{"formula": "2H-WSe2 (P63/mmc) with Re on 3.12% of the W sites (5.0×10²⁰ cm⁻³)", "case": "bulk layered crystal, periodic array of neutral dopants, at the undoped r2SCAN+rVV10 lattice, site symmetry mm2, no spin-orbit coupling", "xc": "TASK on r²SCAN+rVV10 geometries", "remark": "not checked against measurements; another form is close in energy, and other methods may prefer it", "energy shift of the top of the valence band on doping, with the cores of the host atoms lined up [eV]": -0.023, "Bloch character retained by the valence band edge [%]": 98, "proportion of the VBM wavefunction residing on Re [%]": 2.6, "energy of the minority-spin valence band edge relative to the majority-spin edge [eV]": 0.029, "ΔE_CBM (doped minus undoped, host cores aligned) [eV]": -0.023, "Bloch spectral weight of the CB edge [%]": 67}
{"formula": "amorphous mixed oxide of indium, gallium and zinc in the atomic proportions 3:2:1", "case": "Ga atom (bonded to 4 O; 3.36 Å from the defect) at interstitial H (charge -1; as a hydroxyl; nearest metals In at 2.6 Å, In at 2.6 Å, Ga at 2.7 Å, In at 2.7 Å and Ga at 3.0 Å)", "xc": "HSE06 on r²SCAN geometries", "remark": "such values missed their lab check; a learned potential made the glass; it may ionize in a larger cell; metals trap two of the electrons, and in HSE06 such forms are almost never as stable as charge +1", "C_Q(⁷¹Ga) [MHz]": 23.3}
{"formula": "a-InGaO (In:Ga = 1:1)", "case": "O atom (bonded to 3 Ga; 3.12 Å from the defect) at an O vacancy (charge 0; the missing O was bonded to 1 In and 2 Ga; nearest metals Ga at 1.5 Å, In at 1.6 Å, Ga at 2.6 Å, Ga at 3.3 Å and In at 3.4 Å)", "xc": "DFT (r2SCAN)", "remark": "such values missed their lab check; a learned potential made the glass", "¹⁷O NMR quadrupolar coupling parameter C_Q [MHz]": 4.64, "quadrupole asymmetry parameter η": 0.51}
{"formula": "InP(110) surface carrying 8.2 adsorbed bromine atoms per nm², with no adsorbates beforehand", "case": "1.47 nm² surface cell", "xc": "r²SCAN+rVV10", "remark": "a rebuilt layer, which a real surface needn't reach", "pre-modification mean Bader charge of surface In that becomes bonded to 1 added Br [e]": 0.93, "mean Bader charge of surface In bonded to 1 added Br, after modification [e]": 1.08, "initial mean bond distance to back-bonded P neighbours, intact bonds, for surface In that takes up 1 added Br [angstrom]": 2.564, "⟨d(In–P)⟩ of the intact back bonds after modification for surface In bonded to 1 of the added Br atoms [angstrom]": 2.711}